Calculated properties

Compound	System	Theory	Result
otherwise Cl-covered Si(001)-2×1	reaction GeH3Cl(g) → GeH3* + Cl* (dissociative adsorption) at the two atoms of one dimer (bare Si and bare Si), 2.36 nm² cell	r²SCAN+rVV10	change in the cell's outward dipole (at the transition state, from the surface before the step) 0.48 e Å; Hirshfeld charge of the reacting Ge atom (at the transition state) 0.32 e; Hirshfeld charge of the reacting Cl atom (at the transition state) 0.01 e; change in the cell's outward dipole (with the products adsorbed, from the surface before the step) 0.07 e Å
α-cristobalite SiO₂(101) slab terminated with F at an areal density of 4.9 nm⁻²	etch step (*O)2SiF2 + HF(g) → (*O)SiF3 + *OH (HF breaking the Si-O back bond; once the site has reacted with 1 HF), simulation box with 1.63 nm² in-plane area	r²SCAN+rVV10	change in the cell's outward dipole (with the products adsorbed, from the surface before the step) 0.04 e Å